DFT results

| Crystal | Space group | Case | Theory | Remark | Result |
|---|---|---|---|---|---|
| Pb2SnTiO6 | No. 87 | (100) biaxial strain, ε = +2% | GGA-PBE | - | lattice parameter c 8.328 angstrom; density 8.312 g/cc; mean nearest-neighbour distance 2.135 angstrom; minimum first-shell coordination distance d_min of Sn 2.088 angstrom; distance from tin to the furthest atom in its first coordination sphere 2.130 angstrom; out-of-plane strain normal to (100) -1.676 % |
| Li6Ni2Tl3 | No. 166 | - | GGA-PBE | - | E_form -0.12 eV per atom |
| TaNb4C5 | No. 12 | - | rSCAN | - | calculated energy gap 0.00 eV |
| SiGe5N8 | No. 6 | (010) biaxial strain, ε = -2% | GGA-PBEsol | - | calculated energy gap 2.78 eV |
| SnGe3Si2N8 | Pm | - | GGA-PBE | - | transverse elastic wave velocity in the polycrystal 3.961 km s⁻¹; elastic Debye temperature θD 566.1 K |
| PdNi3 | R-3m | - | SCAN | doubtful: it includes the strain energy of another functional's geometry | E_form 0.07 eV per atom |
| NaGaP2S7 | No. 5 | - | GGA-PBE | - | CBM effective mass 1.44 m_0 |
| TiMoN2 | No. 164 | - | PET-MAD-S 1.6 (machine-learned potential) | - | mean atomic volume 9.9 Å³ per atom |
| HfTi3O8 | C222 | - | MACE-MPA-0+D3(BJ) (machine-learned potential) | - | mean atomic volume 12.2 Å³ per atom |
| gallium(II) selenide | - | atomically thin sheet | HSE06@PBE | - | calculated minimum direct band gap 2.817 eV |
| CaCd5O6 | No. 189 | - | MACE-MPA-0 (machine-learned potential) | without LO-TO splitting | ω_max(Γ) 409 cm⁻¹ |
| NbReS2Se2 | R3m | - | PBE+D3(BJ) | - | density 7.473 g/cc; mean nearest-neighbour distance 2.467 angstrom; a-axis length 3.314 angstrom; lattice parameter c 35.12 angstrom; average distance from the Nb site to its 6 nearest neighbors 2.518 angstrom |